DFT results

PBEsol gives double perovskite ScAgCs2Br6 an E_f of -1.7 eV/atom.

BLYP gives CuIrLa [P-6m2] a calculated band gap of 0.0 eV.

GFN1-xTB (tight binding) gives AlB5N6 [P3m1] ((0001) biaxial strain, ε = +1.5%) a strain energy per atom of 7.007 meV per atom and an average in-plane stress (σxx + σyy)/2 (tensile > 0) of 10.74 GPa.

PBEsol gives ordered Ba0.5Sr0.5CaOTe [P3m1] a lowest optical phonon frequency at Γ (imaginary shown as negative) of 45.98 cm-1, a mean electronic dielectric constant ε∞ of 4.834 and a static refractive index n(0) averaged over directions of 2.199.

HISS predicts that CuPd3 [P4/mmm] has an average DOS within approximately ±0.4 eV of the Fermi level of 0.580 states/eV per atom and a maximum zone-centre phonon frequency ω_max of the modelled cell of 226.8 cm-1.

r2SCAN gives Cu5Ag [P-62m] a density of 9.438 g cm⁻³, a mean distance to the closest neighbouring atom of 2.560 Å, a cell parameter a of 4.522 Å, a c of 4.228 Å and an avg. NN distance at the Cu site (12 neighbors) of 2.600 Å.

HSE06 gives MgCa3Se4 [P-43m] (remark: doubtful: it includes the strain energy of another functional's geometry) an E_mix (ref. MgSe and CaSe, both F-43m) of 21.32 meV per atom.

In the lab, BaGe2 (orthorhombic, Pnma) shows a band gap of 1.0 eV. WC gives ThSi2-type BaGe2 a calculated band gap of 0.0 eV.

SOGGA gives GaRuAg [Pmmm] a bulk modulus K of 136 GPa.

r2SCAN predicts that Ga2Pd2LaBa [P-3m1] has an average DOS within approximately ±0.2 eV of the Fermi level of 0.765 states/eV per atom, a Drude ħω_p (rms average over x, y and z) of 4.184 eV, an intraband plasma energy for polarisation parallel to the basal plane of 4.584 eV, a direction-averaged resistivity scaling figure of merit (ρ0λ) of 15.82 10⁻¹⁶ Ω m², a basal-plane ρλ of 14.17 10⁻¹⁶ Ω m² and a ρλ figure of merit for c-axis transport of 20.64 10⁻¹⁶ Ω m².

PBEsol predicts that Hf4PtAg [P4/mmm] has a V/N of 19 Å³ per atom.

HSEsol predicts that AlZnAsS [R3m] has a calculated band gap of 2.1 eV.

HISS predicts that TiBaAs2 [P6_3/mmc] ((0001) biaxial strain, ε = +2.4%) has a V/N of 25 Å³ per atom.

SCAN0 gives InKO2 [P-3m1] a calculated band gap of 4.8 eV.

RPA@r2SCAN gives ordered TiTa0.5Nb1.5 [Cmmm] an E_f of 0.1 eV/atom.

HSE06 predicts that K2Li2TiSe4 [C2/m] has a calculated band gap of 1.1 eV.